DFT results

The point defect Os_Al in alpha-Al2O3 (charge -1, atom: Al with 6 O at 1.79 to 2.01 Å, 3.3 Å from the defect) was studied in r²SCAN, where its Bader charge of Al (ground state) equals 2.51 e and its change in the Bader charge of Al (from the perfect crystal) equals 0.00 e.
The point defect N_i in 2H-AlN (charge state -1) was studied in r²SCAN, where its Bader charge of Al (one atom 3.0 Å from the defect's centre) equals 2.39 e, its Bader charge of N (mean over 2 atoms 3.0 Å from the defect's centre) equals -2.40 e, its Bader charge of N (mean over 2 atoms 3.2 Å from the defect's centre) equals -2.40 e, its Bader charge of Al (mean over 2 atoms 3.4 Å from the defect's centre) equals 2.40 e and its Bader charge of N (mean over 2 atoms 3.6 Å from the defect's centre) equals -2.39 e.